DFT results

Compound; Space group; Case; Functional; Remark; Result
NiCuSb₂; P3̄m1; -1% biaxial strain in the (11-20) plane; SCAN+rVV10; -; "density of states within about 0.2 eV of the Fermi energy 0.353 states/eV per atom; Fermi-surface average of vF 7.817 10⁵ m/s; energy relative to the unstrained structure 2.799 meV per atom; average in-plane stress (tensile positive) -2.269 GPa"
MgSc₃Mn₂; P4/mmm; on the lattice of MgSc3Ru2; DFT-PBEsol; -; "density of states within about 0.2 eV of the Fermi energy 1.234 states/eV per atom; spin polarization near EF -60.63 %; maximum local spin moment 1.941 μ_B"
VWCN; Pmn21; -; LAK; -; density of states within about 0.2 eV of the Fermi energy 0.102 states/eV per atom
GaAl₅; P6̄m2; -; hybrid DFT (HSE06); -; density of states within about 0.2 eV of the Fermi energy 0.360 states/eV per atom
marcasite-type NiSb₂; -; -; DFT (r2SCAN); -; "density of states within about 0.2 eV of the Fermi energy 0.392 states/eV per atom; orientationally averaged unscreened plasma frequency 4.878 eV"
Zr₂VFe₃; R3̄m; at 8 GPa; DFT (r2SCAN); doubtful; "density of states within about 0.2 eV of the Fermi energy 0.737 states/eV per atom; spin polarization near EF 24.62 %; maximum local spin moment 2.199 μ_B"
ordered Sn₀.₅Ge₀.₅; P6₃mc; +1% uniaxial strain along [0001], other dimensions held; DFT (r2SCAN); -; "density of states within about 0.2 eV of the Fermi energy 0.017 states/eV per atom; energy relative to the unstrained structure 0.894 meV per atom; longitudinal stress in uniaxial tension (+) or compression (−) 1.233 GPa"
WB; Cmcm; on the lattice of CrB; DFT-PBEsol; -; "density of states within about 0.2 eV of the Fermi energy 0.294 states/eV per atom; Fermi-surface average of vF 8.559 10⁵ m/s"